Simulation summary

PBEsol on HSE06 geometries predicts that the Ba_Hf–H_i center in monoclinic HfO2 [P21/c] (charge 0, spin 1/2, about C1 symmetry, nucleus: Ba with 8 O at 2.39 to 3.22 Å and 1 H at 2.95 Å, part of the defect, 4.43 Å from the atom with the most spin) (remark: this charge is never the stable one) has a quadrupole coupling eQVzz/h of ¹³⁷Ba of -124 MHz and a net spin on the atom (in its Voronoi cell) of 0.027 electrons.